Compound  Symmetry  System  Functional  Remark  Result
cubic Y2O3  -  Ge–Ca complex (Ge_Y–Ca_Y), charge +2, spin 1, on the Y site with 6 O at a mean 2.28 Å and the Y site with 6 O at a mean 2.28 Å, about C1 symmetry, nucleus: Ge with 4 O at 1.78 to 1.80 Å, part of the defect, 2.91 Å from the atom with the most spin  hybrid DFT (HSE06)  -  e²qQ/h of ⁷³Ge 12.8 MHz; η_EFG 0.48; site spin magnetisation (Voronoi-cell integration) -0.007 electrons; integrated s spin density inside the atomic PAW sphere -0.001 electrons; PAW-sphere p spin population of the atom -0.004 electrons; d contribution to the site's PAW-sphere spin magnetisation -0.002 electrons
monoclinic ZrO2  #14  Ge–Cl complex (Ge_Zr–Cl_O), charge 0, spin 1/2, on the O site with 3 Zr at a mean 2.09 Å, about C1 symmetry, nucleus: Ge with 4 O at 1.82 to 2.16 Å and 1 Cl at 2.43 Å, part of the defect and with the most spin  PBEsol on HSE06 geometries  this charge is never the stable one; the sign means little, as η is near 1  e²qQ/h of ⁷³Ge -26.2 MHz
AlN  -  Mg–Ge complex (Mg_Al–Ge_Al), charge +1, spin 1/2, about Cs symmetry, nucleus: Ge with 4 N at 1.85 to 1.88 Å, part of the defect, 4.95 Å from the atom with the most spin  r2SCAN on HSE06 geometries  -  e²qQ/h of ⁷³Ge 5.85 MHz; site spin magnetisation (Voronoi-cell integration) 0.001 electrons
α-Al2O3  #167  O–Ge complex (O_i–Ge_Al), charge 0, spin 1/2, about C1 symmetry, nucleus: Ge with 6 O at 1.83 to 2.03 Å, part of the defect, 2.77 Å from the atom with the most spin  DD-PBE0 on HSE06 geometries  this charge is never the stable one  e²qQ/h of ⁷³Ge 32.7 MHz; site spin magnetisation (Voronoi-cell integration) -0.006 electrons